1. MgCp2 adsorbed on bare Mo(110), coverage 0.89 per nm², intact: r2SCAN+rVV10 (remark: partly dissociated, with a bond stretched by over 18%) shortest interfacial Mg-Mo bond, adsorbate Mg to substrate Mo 2.80 Å, shortest interfacial C-Mo bond, adsorbate C to substrate Mo 2.31 Å, shortest interfacial H-Mo bond, adsorbate H to substrate Mo 2.02 Å, largest change in magnesium-carbon bond length on adsorption 1.334 Å, largest Δr(C–C) upon adsorption 0.064 Å, largest change in carbon-hydrogen bond length on adsorption 0.060 Å